Computed values

- cubic Na2InScF6 (No. 225): DFT-PBE (remark: doubtful: it includes the strain energy of another functional's geometry) E$_{form}$ -2.8 eV/atom